{"formula": "CH3CCHC(CH3)O on the Al/Ru-terminated (110) surface of RuAl", "xc": "rev-vdW-DF2", "adsorbate net charge from Bader charge analysis [e]": -1.23, "ΔΦ upon adsorption (1 adsorbate per 1.01 nm²) [eV]": -0.67, "largest harmonic frequency of the adsorbed species [1/cm]": 3033}
{"formula": "a Si vacancy with added H near the interface of SiO2 on 4H-SiC(11-20)", "case": "2.3 Å into the 4H-SiC from interface 1", "xc": "r2SCAN meta-GGA", "remark": "one site in one model; the defect moves or rebonds away from this site; not checked against measurements", "binding energy with respect to atomic H (positive = exothermic binding), q = -1 → -1 [eV]": 4.09}
{"formula": "short-circuited Mo(110)/wurtzite Al0.67Sc0.33N(0001)/Mo(110) capacitor", "case": "8 cation planes thick, ordered alloy with zigzag chains of the rarer cation, bcc Mo strained to fit the film, abrupt single-domain model, with 1/3 N added for each outermost cation at its top interface, polarized away from the top interface", "xc": "r²SCAN+rVV10", "remark": "not checked against measurements; an electrode reconstructed", "P_z(mid-film structure) − P_z(layered hexagonal) at zero field [μC cm⁻²]": 108.0, "electric displacement D at the film center [μC cm⁻²]": 108.7, "out-of-plane strain ε_zz in the middle of the film (vs. bulk at the same in-plane lattice constants) [%]": 0.2}
{"formula": "homogeneous gas reaction Zn(C2H5)2 + CH3 → Zn(C2H4)(C2H5) + CH4 (abstraction route)", "xc": "transition-state theory with Eckart tunneling on PBE0-D3(BJ)//ωB97X-D3(BJ)", "log10 of the high-pressure-limit rate constant (cm³ molecule⁻¹ s⁻¹) at 100 °C": -15.8, "log10 of the high-pressure-limit rate constant (cm³ molecule⁻¹ s⁻¹) at 200 °C": -15.3, "log10 of the high-pressure-limit rate constant (cm³ molecule⁻¹ s⁻¹) at 300 °C": -14.9, "log10 of the high-pressure-limit rate constant (cm³ molecule⁻¹ s⁻¹) at 400 °C": -14.5}